Calculated properties

With vdW-DF-cx, we obtain for MgAl<sub>2</sub>GeN<sub>4</sub> [#82] an electron effective mass of 0.26 m_0.

With GLLB-SC, we obtain for rock-salt BaS [Fm-3m] (+1.5% biaxial strain in the (111) plane) an electron effective mass of 0.47 m_0.

With GLLB-SC, we obtain for O3-NaRhO2 [R-3m] (remark: doubtful) an electron effective mass of 1.11 m_0.

Calculations on GaBP2 [P3m1] with DFT (PBEsol) (remark: doubtful: the gap is so narrow that the bands may be inverted) yield an electron effective mass of 0.31 m_0.

With DFT (PBEsol), we obtain for CaSeO4 [I41/a] (on the lattice of CaMoO4) an electron effective mass of 0.53 m_0.

Calculations on BAl<sub>2</sub>As<sub>2</sub>Sb [#119] with DFT (PBE) (remark: doubtful: the gap is so narrow that the bands may be inverted) yield an electron effective mass of 0.21 m_0.

Calculations on GeSi<sub>3</sub> [#156] (uniaxial [0001] strain of -1.5%) with GFN1-xTB (tight binding) yield an electron effective mass of 0.30 m_0.

With DFT (LDA), we obtain for famatinite-type InGa<sub>3</sub>P<sub>4</sub> [#121] (remark: doubtful) an electron effective mass of 0.10 m_0.

With r2SCAN+D3(BJ), we obtain for w-aluminum nitride (uniaxial [1-100] strain of +3%) an electron effective mass of 0.30 m_0.

Calculations on B<sub>2</sub>AsSb [#160] (uniaxial [0001] strain of +1.5%) with PBE+D3 yield an electron effective mass of 0.30 m_0.

Calculations on TiSiC2 [P3m1] with DFT (LDA) (remark: doubtful) yield an electron effective mass of 0.24 m_0.

With DFT (PBEsol), we obtain for Cd<sub>3</sub>HgTe<sub>4</sub> [#215] (remark: doubtful: the gap is so narrow that the bands may be inverted) an electron effective mass of 0.02 m_0.

Calculations on RbLiO [#129] with DFT (r2SCAN) yield an electron effective mass of 0.48 m_0.

Calculations on rock-salt barium telluride ((110) in-plane biaxial strain of +2%, no out-of-plane cell relaxation) with DFT (PBEsol) (remark: doubtful) yield an electron effective mass of 0.36 m_0.

With rSCAN, we obtain for YScN<sub>2</sub> [#156] an electron effective mass of 0.66 m_0.

With DFT (PBE), we obtain for CaZnC2O6 [R-3] an electron effective mass of 1.00 m_0.